Formula; Case; Theory; Remark; Result
one Cu atom on free-standing monolayer 1T-SnS2 with two S vacancies, one in each face and as close as they can be; -; RPBE on r2SCAN+rVV10 geometries; the same calculation in r2SCAN+rVV10 missed its lab check; "adsorption energy at the most stable site, relative to the isolated atom (positive = bound) 2.43 eV; saddle-point energy for permeation relative to the free atom -1.58 eV; ΔE_min (ref. adatom on pristine sheet) -0.22 eV; ETS for penetration vs. adatom on the pristine sheet 0.64 eV"
zincblende GeSi; pair made of F at an interstitial site and substitutional P on the Si site (F_i–P_Si), an ordered alloy, charge 0, atom: F with 1 Si at 1.84 Å, part of the defect; PBEsol ΔSCF on r2SCAN geometries; "such values missed their lab check, which had only other elements; one k-point can split like atoms by about 0.3 eV"; F 1s binding energy minus that of interstitial fluorine in charge state -1 0.30 eV